DFT results

We ran PET-OMAD-S (machine-learned potential) on the (11-20) surface plane of In2GaAs3 [P3m1] (4.3 Å thick layer) and found that its surface energy σ is 0.46 J m⁻².

We ran r2SCAN on Ge3Si3N8 [Pm] (remark: doubtful: it includes the strain energy of another functional's geometry) and found that its E_f is -0.67 eV per atom.

When a 2D form of WMoTe4 [C2/m] (1-layer) is calculated with rev-vdW-DF2, the mean nearest-neighbour distance is 2.729 Å, the vertical distance between the top and bottom atoms is 3.627 Å, the lattice parameter along the a axis is 3.535 Å and the b is 6.125 Å.

We ran PBEsol on the (11-20) surface plane of α-lithium aluminum oxide (7.1 Å thick layer) (remark: doubtful: it includes the strain energy of another functional's geometry) and found that its surface energy σ is 2.20 J m⁻².

When Bi substituting for Mo (Bi_Mo) (site 2 of 2) in TiMo3N4 [P-6m2] (1 out of 12) is calculated with PBEsol, the lattice parameter along the a axis is 2.859 Å, the lattice constant c is 11.40 Å, the mean distance between the dopant and its 6 nearest neighbours is 2.407 Å and the change in cell volume per atom is 3.877 %.

When the (1 0 0) surface plane of Ge2SiC [Pmn21] (7.7 Å thick layer) is calculated with PBEsol, the mean nearest-neighbour distance is 2.064 Å, the height difference between the highest and lowest nuclei in the film is 7.875 Å and the shortest interatomic contact is 1.804 Å.

We ran r2SCAN on the (11-20) surface of CaGeSi [R3m] (9.8 Å film) (remark: doubtful: the gap is so narrow that the bands may be crossed or inverted) and found that its calculated direct band gap is 0.302 eV.

We ran PBE on the (010) surface of SnSiO4 [Cmmm] (9.8 Å film) and found that its mean nearest-neighbour distance is 1.862 Å, its height difference between the highest and lowest nuclei in the film is 8.841 Å and its shortest interatomic contact is 1.734 Å.

We ran PBEsol on a neutral vacant Al site (Va_Al) in Na3AlP2 [C2/c] (cell size N_atoms = 24) and found that its average outward displacement of the defect's nearest neighbors is 0.119 Å and its displacement d_max of the most displaced host atom is 0.317 Å.

We ran PBEsol+U on Cu substituting for Mg (Cu_Mg) (site 1 of 3) in MgZnO2 [P3m1] (1 out of 9) and found that its total magnetization of the cell is 1 Bohr magnetons and its largest single-site spin moment (m_max) is 0.711 Bohr magnetons.

We ran PET-OMat-S+D3(BJ) (machine-learned potential) on Cs3KAg4Ti2Te8 [Amm2] and found that its bulk modulus B is 22 GPa.

When the (1 1 1) surface plane of Cu3Au-type MnPt3 (11.3 Å thick layer) is calculated with PBE, the calculated bandgap is 0.00 eV.